DFT results

V6InSn in Pm-3, cubic | DFT (r2SCAN) | density: 7.410 g/cm³ | mean distance to the nearest neighbour: 2.536 Å | lattice constant a: 4.944 Å | mean distance from the V site to its 14 nearest neighbours: 2.873 Å
AgCu2AsSe4 in I-42m, tetragonal | DFT (r2SCAN) | density: 5.707 g/cm³ | mean distance to the nearest neighbour: 2.430 Å | lattice constant a: 5.804 Å | lattice constant c: 10.81 Å | mean distance from the As site to its 4 nearest neighbours: 2.413 Å
KHSO3 in P-1, triclinic | DFT (r2SCAN) | density: 2.473 g/cm³ | mean distance to the nearest neighbour: 1.542 Å | lattice constant a: 4.819 Å | lattice constant b: 5.655 Å | lattice constant c: 6.504 Å | mean distance from the S site to its 3 nearest neighbours: 1.550 Å
TaNi6Si in P4/mmm, tetragonal | DFT (r2SCAN) | density: 10.36 g/cm³ | mean distance to the nearest neighbour: 2.474 Å | lattice constant a: 3.582 Å | lattice constant c: 7.012 Å | mean distance from the Si site to its 12 nearest neighbours: 2.480 Å
Ti2InSi in P4/mmm, tetragonal | DFT (r2SCAN) | density: 5.953 g/cm³ | mean distance to the nearest neighbour: 2.729 Å | lattice constant a: 2.884 Å | lattice constant c: 8.003 Å | mean distance from the Si site to its 12 nearest neighbours: 2.746 Å
Ag2HgSnS4 in Ama2, orthorhombic | DFT (r2SCAN) | density: 5.558 g/cm³ | mean distance to the nearest neighbour: 2.460 Å | lattice constant a: 8.308 Å | lattice constant b: 8.334 Å | lattice constant c: 11.45 Å | mean distance from the Hg site to its 4 nearest neighbours: 2.590 Å [measured: Ag2HgSnS4 (orthorhombic): density 5.774 g/cm³ (calculated from lattice parameters, X-ray)]
Pd2AgCu2In in P3m1 | DFT (PBEsol) | density: 10.47 g/cm³ | mean distance to the nearest neighbour: 2.633 Å | lattice constant a: 4.345 Å | lattice constant c: 5.457 Å | mean distance from the Pd site to its first shell of neighbours: 2.797 Å
Ca2AgAuAs2 in Pmma, orthorhombic | DFT (r2SCAN) | density: 6.604 g/cm³ | mean distance to the nearest neighbour: 2.780 Å